According to DFT-PBEsol, ordered Ba0.5Sr0.5TiO3 (Amm2) (remark: without LO-TO splitting) has a highest zone-center phonon of 718 cm-1.
At the DFT-PBE level, La1 Na1 O6 Ti2 (Amm2) (shear strain of +1.8% between the [010] and [001] directions) shows a mean distance to the nearest neighbour of 2.048 Å, a shortest distance from Ti to its first shell of neighbours of 1.865 Å and a longest distance from Ti to its first shell of neighbours of 2.096 Å.
According to DFT-PBEsol, Ga4PN3 (P-43m) has a volume of 13.8 Å³/atom.
According to DFT-PBE, antifluorite Mg2Sn (Fm-3m) (shear strain of +3% between the [001] and [110] directions) has a lowest optical phonon at the zone centre (negative if imaginary) of 176.3 cm⁻¹.
At the DFT-PBE level, face-centered cubic Pd shows a bulk modulus of 173 GPa. In the lab, it shows a bulk modulus of 180.8 GPa (298 K, isothermal).
At the DFT (LDA) level, cubic perovskite RbCuF3 (same cell size and shape as RbFeF3) shows a density of states within about 0.4 eV of the Fermi level of 0.357 states/eV per atom.
According to DFT-PBE, Ga1 La1 O4 Sr1 (I4mm) (+2% uniaxial deformation along [110]) has an electron effective mass of 0.70 m_e.
At the DFT-r2SCAN level, α-CuAlCl4 shows a hole mass (harmonic mean over directions) of 2.816 m_e.